{"compound": "InGa3O6", "space_group": "P-1, #2", "system": "N_O, crystallographic site 2i, (x, y, z) = (0.46, 0.35, 0.93)", "method": "r2SCAN with HSE06 band edges", "unpaired electrons (charge +1)": 2, "unpaired electrons (charge 0)": 1, "unpaired electrons (charge -1)": 0.00}
{"compound": "HfSiTe4", "space_group": "Cmc21, #36", "system": "(010) facet, top layer Te, then Te and Te", "method": "r2SCAN+rVV10", "cleavage energy [meV/Å²]": 24.1, "tensile surface stress averaged over directions [N/m]": 0.1}
{"compound": "CaBi2O4", "space_group": "C2/c, #15", "system": "Ca_i", "method": "r2SCAN with HSE06 band edges", "remark": "further charges may be stable", "emission width at 300 K (hole capture at charge 0) [eV]": 0.47}
{"compound": "PbNiF6", "space_group": "R-3", "system": "(01-12) surface, ending in F over 2 F", "method": "r2SCAN+U", "surface energy [J/m2]": 0.46}
{"compound": "olivine Tm2ZnS4", "system": "(100) facet, top layer Tm, then 2 S, from the bulk band edges", "method": "HSE06", "remark": "4f levels left out", "electron affinity [eV]": 3.84}
{"compound": "Al4SnO7", "space_group": "Pmn21", "method": "r2SCAN", "formation energy [eV/atom]": -2.88}
{"compound": "Co5B16", "space_group": "Pmma, #51", "system": "(001) facet, top layer B, then 2 Co, half a plane of B and 2 B", "method": "r2SCAN", "outer atoms move out from slab middle (B) [Å]": -0.23}
{"compound": "tetragonal perovskite strontium hafnium oxide", "system": "F_O, Wyckoff position 8h (0.2, 0.7, 0)", "method": "HSE06", "remark": "The perfect crystal gains by a distortion that a defect or a carrier set off in another calculation, so it is probably unstable at 0 K, and these numbers are for the undistorted form", "transition level above valence band (+1/0) [eV]": 5.72, "transition level below conduction band (+1/0) [eV]": 0.00}
{"compound": "BiNi2Te2", "space_group": "P63/mmc, #194", "method": "r2SCAN+rVV10", "layer strain when freed [%]": -0.9, "layer spacing in the crystal [Å]": 8.00, "shortest contact between layers [Å]": 3.69}
{"compound": "Ca4Al2Si2O11", "space_group": "C2, #5", "system": "Va_Al^×, Al-rich conditions", "method": "r2SCAN", "formation energy [eV]": 11.53}
{"compound": "SrCaN2", "space_group": "C2/m, #12", "system": "(001) facet, top layer Ca, then N, from the bulk band edges", "method": "r2SCAN", "ionization energy [eV]": 2.07}
{"compound": "Ni(H2PO4)2·2H2O", "space_group": "P21/c", "method": "HSE06", "theoretical layer band gap [eV]": 6.13}
{"compound": "Sr4Te3S", "space_group": "P2/c, #13", "system": "(010) facet, top layer 2 Te, then 2 Sr, from the bulk band edges", "method": "HSE06", "ionization energy [eV]": 5.09}
{"compound": "2H-WS2", "space_group": "P63/mmc", "system": "O on S's site next to Ta on W's site", "method": "r2SCAN", "lowest energy found relative to the nearest pair (charge -1, 3.96 Å apart) [eV]": 0.19, "lowest energy found relative to the nearest pair (charge -1, 4.6 Å apart) [eV]": 0.24, "lowest energy found relative to the nearest pair (charge -1, 5.06 Å apart) [eV]": 0.19}
{"compound": "half-Heusler LiAlGe", "system": "Mg_Al", "method": "r2SCAN with HSE06 band edges", "transition level above valence band (0/-1) [eV]": 0.02, "transition level below conduction band (0/-1) [eV]": 0.40}
{"compound": "alpha-quartz silicon dioxide", "system": "Va_Si", "method": "PBE0", "remark": "v_Si(-3) may not be converged; v_Si(-4) may not be converged", "transition level above valence band (-3/-4) [eV]": 5.83}
{"compound": "MnSeO4·5H2O", "space_group": "P-1, #2", "system": "(011) facet, top layer O (out of OH), then half a plane of H, H (out of OH) and H", "method": "r2SCAN+U+rVV10", "tensile surface stress averaged over directions [N/m]": 0.4}
{"compound": "pseudobrookite magnesium dititanate", "system": "self-trapped hole polaron", "method": "r2SCAN", "trapping energy [eV]": 0.59, "level above valence band [eV]": 2.06, "distortion energy [eV]": 1.47}
{"compound": "V5SiC2", "space_group": "I4/mcm, #140", "method": "r2SCAN", "volume [Å³/atom]": 10.6}
{"compound": "monoclinic hafnium dioxide", "system": "Ba_Hf–Zr_Hf complex", "method": "PBE0", "remark": "the host may rearrange around Ba_Hf–Zr_Hf(0); the host may rearrange around Ba_Hf(0)", "binding energy (positive if they attract) (Ba_Hf(0) + Zr_Hf(0) → Ba_Hf–Zr_Hf(0)) [eV]": 0.04}
{"compound": "Ca4Nb2O9", "space_group": "P21/c, #14", "system": "O_i, optimal growth conditions for forming the defect", "method": "r2SCAN with HSE06 band edges", "remark": "further charges may be stable", "formation energy with Fermi level in mid gap [eV]": 2.05}
{"compound": "Y2Mo3O12", "space_group": "Pba2", "system": "Ce on Y's site, site 4c at 0.01 0.19 0, in the growth that favours it most", "method": "r2SCAN with HSE06 band edges", "formation energy with Fermi level at valence band top (charge +1) [eV]": -2.53, "formation energy with Fermi level at valence band top (charge 0) [eV]": 0.17, "formation energy with Fermi level at valence band top (charge -1) [eV]": 5.55}
{"compound": "Ag2CrTe4", "space_group": "Imma, #74", "system": "(011) facet, top layer half a plane of Ag, then Ag and 2 Te", "method": "r2SCAN+rVV10", "outer atoms move out from slab middle (Ag) [Å]": -0.54}
{"compound": "alpha-pentalithium aluminate", "system": "O_i, optimal growth conditions for forming the defect", "method": "r2SCAN with HSE06 band edges", "formation energy with Fermi level at valence band top (charge +1) [eV]": 1.16, "formation energy with Fermi level at valence band top (charge 0) [eV]": 1.98, "formation energy with Fermi level at valence band top (charge -1) [eV]": 5.73, "formation energy with Fermi level at valence band top (charge -2) [eV]": 9.82}